DFT results

## Zr3ON [#148], neutral V_N
r2SCAN results
change of the net moment by a vacancy: 0.00 μB

## V2Ti2C3 [#12], neutral v_C
r2SCAN results
change of the net moment by a vacancy: 0.00 μB

## ordered Ge0.2Si0.8 [#88], neutral V_Si
r2SCAN results
change of the net moment by a vacancy: 0.00 μB

## InAs2O6 [#9], neutral V_O
HSE06 results
change of the net moment by a vacancy: 0.00 μB

## B14C12N13 [#147], neutral V_N
r2SCAN results
change of the net moment by a vacancy: 0.09 μB

## GaAuCa [#62], neutral V_Ga
r2SCAN results
change of the net moment by a vacancy: 0.00 μB

## rhodonite (MnSiO3) [P-1], neutral O vacancy
r2SCAN+U results
change of the net moment by a vacancy: 0.00 μB

## ZnCdCa2As2S [#160], neutral V_S
r2SCAN+rVV10 results
change of the net moment by a vacancy: 0.00 μB

## La2WMoO6 [P21/c], neutral Mo vacancy
r2SCAN+U results
change of the net moment by a vacancy: 0.00 μB

## CsCu3Ge4Si3S12 [P-43n], neutral Ge vacancy
r2SCAN+rVV10 results
change of the net moment by a vacancy: 2 μB

## CsAlO4Te [#62], neutral V_O
r2SCAN results
change of the net moment by a vacancy: 0.00 μB

## Sc2BAs3O12 [P63/m], neutral O vacancy
r2SCAN results
change of the net moment by a vacancy: 0.00 μB

## AgCaN [#139], neutral V_N
r2SCAN results
change of the net moment by a vacancy: 0.00 μB

## K2Pd3S4 [Fmmm], neutral S vacancy
r2SCAN results
change of the net moment by a vacancy: 0.00 μB

## Ti3Ac4O12 [#148], neutral V_O
r2SCAN results
change of the net moment by a vacancy: 0.00 μB

## Au3CuPa2 [#69], neutral V_Cu
PBEsol results
change of the net moment by a vacancy: 0.00 μB